Calculated properties

With GGA-PBEsol, we obtain for rhombohedral ordered Hf0.5Zr0.5 (space group R-3m) (at 3 GPa) a DOS near E_F (about ±0.2 eV) of 1.408 states/eV per atom, a Fermi-surface average of v_F of 4.885 10⁵ m/s and an enthalpy relative to the P-6m2 phase of 53.74 meV/atom.